[PBEsol on rescaled r²SCAN geometries] AlTi (P4/mmm), one Ar atom captured by the Al monovacancy, Ar next to 4 Ti and 4 Al (remark: not checked against measurements; run without spin, though r2SCAN would give the crystal moments): interstitial Ar–vacancy binding energy without zero-point correction (positive = attractive) = 4.32 eV, energy released when the vacancy captures an interstitial Ar atom (positive if exothermic, with r²SCAN zero-point correction) = 4.34 eV